DFT results

crystal; system; method; remark; transition level above valence band of orthorhombic HfO2 (+4/+3) [eV]; transition level above valence band of orthorhombic HfO2 (+3/0) [eV]
V_O with NH added near the interface of o-HfO2(100) on a-SiO2; 0.3 Å from interface 1, on the orthorhombic HfO2 side; r2SCAN meta-GGA; "one site in one model; the passivant doesn't stay bonded at the defect; includes a wider rearrangement of the stack; its depth differs with its charge; the same calculation in HSE06 missed its lab check"; 0.35; 0.93